First-principles data

crystal, symmetry, case, theory, result
Ti4O4TeS3, I4mm, on the lattice of Zr4O4TeS3, r²SCAN+D3(BJ), computed electronic band gap 0.36 eV
Sc₂InGaO₆, "R3, no. 146", [112̄0] axis strained uniaxially by +0.75%, r2SCAN, lattice parameter along the a axis 5.299 Å; lattice parameter c 14.17 Å; ρ 5.325 g/cm3; mean nearest-neighbour (NN) spacing 2.029 Å; shortest Sc nearest-neighbour distance 2.056 Å; longest center-to-vertex distance in the Sc coordination polyhedron 2.203 Å